AlN(0001) surface with three F atoms per four surface Al atoms, Cl atom (bonded to Si, and to Al of the surface; one of 2 alike) of intact adsorbed SiH2Cl2, surface coverage 1.00 nm⁻²
functional: HSE06 ΔSCF on r²SCAN+rVV10 geometries
remark: its lab check passed, but had no case like this; the slab has an unscreened polarization field; the slab's own field lowers the top's lines by roughly 0.55 eV against the substrate's; at best metastable, as a reacted form is lower; a bond of the surface opens
BE(Cl 2p3/2) relative to E<sub>vac</sub> of the surface prior to adsorption (single-line experimental calibration): 206.85 eV

adsorbate-free Si(111) (2×2) surface with adatoms and rest atoms, Cl atom (in Cl3Si; bonded to Si; one of 3 alike) of reacted SiCl4 (split into Cl3Si (on Si) and Cl (on Si)), surface coverage 0.65 nm⁻²
functional: PBEsol ΔSCF on r²SCAN+rVV10 geometries
remark: its lab check passed, but had no case like this; the real surface's full reconstruction is left out; other products may be lower
BE(Cl 2p3/2) relative to E<sub>vac</sub> of the surface prior to adsorption (single-line experimental calibration): 204.57 eV

bare (110)-oriented tungsten surface, Cl atom (in ClOW; bonded to W, and to W of the surface) of reacted WOCl4 (split into ClOW (on W) and 3 × Cl (on W)), surface coverage 0.88 nm⁻²
functional: RPBE ΔSCF on r²SCAN+rVV10 geometries
remark: its lab check passed, but had no case like this; other products may be lower
E<sub>B</sub>(Cl 2p3/2) (E<sub>F</sub> = 0, calibrated to one experimental line): 199.04 eV

bare NiAl (110) substrate, Cl atom (bonded to W, and to Al of the surface; Cl-W 2.72 Å, Cl-surface Al 2.27 Å) of intact adsorbed WOCl4, surface coverage 1.08 nm⁻²
functional: r²SCAN ΔSCF on r²SCAN+rVV10 geometries
remark: its lab check passed, but had no case like this; partly dissociated, with a bond stretched by over 18%
E<sub>B</sub>(Cl 2p3/2) (E<sub>F</sub> = 0, calibrated to one experimental line): 198.36 eV